Simulation summary

Compound; Space group; Case; Method; Remark; Electronic DOS in a window of about ±0.4 eV centered on the Fermi energy [states/eV per atom]
calcium copper zinc antimonide (Ca3Cu2Zn2Sb4); P-3m1, trigonal; neutral Cu vacancy, periodic cell with 44 atoms; r2SCAN+D3(BJ); -; 0.101
hafnium titanium germanide (HfTiGe); P4/nmm, tetragonal; Nb atom occupying a Hf lattice site, substitution level 1/8; TM; -; 0.746
molybdenum hemicarbide (Mo2C); P-31m, trigonal; Hf atom occupying a Mo lattice site, substitution level 1/18; DFT-HSE06; -; 0.457
Y3Sc2 intermetallic; R-3m, rhombohedral; -; DFT-HSE06; -; 1.292
HfMn4Al intermetallic; F-43m, cubic; neutral Mn vacancy, periodic cell with 24 atoms; DFT-PBEsol; -; 1.203
filled skutterudite CaFe4Sb12; -; Cd atom occupying a Sb lattice site, substitution level 1/24; DFT-r2SCAN; doubtful; 0.449
Ni4CuAl3 intermetallic; P4/mmm, tetragonal; neutral Ni on the Cu site, periodic cell with 32 atoms; r2SCAN+rVV10; -; 0.533
In3Ga3N4As2; Cm, monoclinic; neutral In vacancy (next to 3 N), periodic cell with 36 atoms; TASK; -; 0.068